crystal  space group  case  theory  remark  mean electron effective mass [electron masses]
Al₆TeO₁₂  R3̄  -  r²SCAN  -  0.58
V₂Cu₆S₄TeSe₃  Cm  -  r²SCAN  doubtful  1.61
lead metaantimonate  P3̄1m  -  LDA  -  0.41
Zn₃Mg₄O₇  R3m  -3% biaxial strain parallel to (112̄0)  r²SCAN  -  0.38